Calculated properties

formula  system  functional  remark  electronic reaction energy [eV]  reaction free energy with each gas at 1 bar (200 °C) [eV]  reaction free energy with each gas at 1 bar (300 °C) [eV]  reaction free energy with each gas at 1 bar (400 °C) [eV]
reaction Ru(cymene)(tmm)(g) + 14 HCOOH(g) → Ru(s) + 28 CO(g) + 24 H2(g)  cymene: p-cymene, tmm: trimethylenemethane  r²SCAN+rVV10//rev-vdW-DF2  this method missed its lab check, putting depositions too far uphill  38.35  7.68  2.58  -2.56
the reaction 1/2 [RhCl(CO)2]2(g) + 3/2 H2O2(g) → Rh(s) + 2 CO2(g) + HCl(g) + H2O(g)  -  optB88-vdW//rev-vdW-DF2  this method missed its lab check, putting depositions too far uphill  -4.99  -6.19  -6.41  -6.64
deposition of solid Mo from MoI₄ vapor with release of 2 I2(g)  -  rev-vdW-DF2  this method missed its lab check, putting depositions too far uphill  0.98  0.48  0.39  0.29